DFT results

double perovskite Ba2NiMoO6 (Fm-3m), element: O by DFT (r2SCAN) → energy to create one oxygen vacancy on a crystal facet 2.60 eV
MgMo2O4 (Fd-3m, No. 227), element: O, face: (1 1 1), u: Mo 0 by r²SCAN+U with 0 eV on Mo → energy to create one oxygen vacancy on a crystal facet 4.86 eV
LiNbO3-type manganese titanate by r²SCAN+U → energy to create one oxygen vacancy on a crystal facet 4.66 eV
Sr3(BO3)2 (Pnnm), element: O, face: (0 1 1) by DFT (r2SCAN) → energy to create one oxygen vacancy on a crystal facet 6.17 eV
Li2VO3 (C2/m, No. 12), element: O by DFT (r2SCAN) → energy to create one oxygen vacancy on a crystal facet 4.41 eV
AgVTeO6 (P-31c) by r²SCAN+U → energy to create one oxygen vacancy on a crystal facet 1.51 eV
double perovskite calcium magnesium tungstate by DFT (r2SCAN) → energy to create one oxygen vacancy on a crystal facet 5.30 eV
In3VO6 (Ia-3, No. 206), element: O by r²SCAN+U → energy to create one oxygen vacancy on a crystal facet 3.58 eV
La2ZnO4 (Cmce, No. 64), element: O, face: (1 0 1) by DFT (r2SCAN) → energy to create one oxygen vacancy on a crystal facet 4.58 eV
alpha-molybdenum trioxide (Pnma, No. 62), element: O by r²SCAN+U → energy to create one oxygen vacancy on a crystal facet 2.64 eV
Mg2Mn3O8 (C2/m, No. 12) by DFT (r2SCAN) → energy to create one oxygen vacancy on a crystal facet 3.49 eV
RaFe2(PO4)2 (P21/c, No. 14) by r²SCAN+U → energy to create one oxygen vacancy on a crystal facet 4.30 eV
Y2MnFeO6 (P21/c, No. 14) by r²SCAN+U → energy to create one oxygen vacancy on a crystal facet 2.54 eV
calcite-type iron borate by r²SCAN+U → energy to create one oxygen vacancy on a crystal facet 2.18 eV
ilmenite-type manganese metastannate (R-3, No. 148) by r²SCAN+U → energy to create one oxygen vacancy on a crystal facet 4.36 eV
Fe3CrV4O16 (P2/m, No. 10), element: O by r²SCAN+U → energy to create one oxygen vacancy on a crystal facet 2.99 eV
Mg2CdZnO4 (I-42m, No. 121) by DFT (r2SCAN) → energy to create one oxygen vacancy on a crystal facet 3.21 eV
VSbO5 (C2/c) by r²SCAN+U → energy to create one oxygen vacancy on a crystal facet 3.06 eV
CaTi5O11 (Pnma) by DFT (r2SCAN) → energy to create one oxygen vacancy on a crystal facet 5.70 eV
K4MnO4 (P-1, No. 2) by r²SCAN+U → energy to create one oxygen vacancy on a crystal facet 3.32 eV
SmNbO4 (C2/c) by DFT (r2SCAN) → energy to create one oxygen vacancy on a crystal facet 6.11 eV
Gd2MoO6 (C2/c, No. 15) by r²SCAN+U → energy to create one oxygen vacancy on a crystal facet 3.05 eV
Ba8HfSn7O24 (I4/mmm, No. 139) by DFT (r2SCAN) → energy to create one oxygen vacancy on a crystal facet 2.95 eV
weberite-type Y3TaO7 (C2221, No. 20) by DFT (r2SCAN) → energy to create one oxygen vacancy on a crystal facet 5.62 eV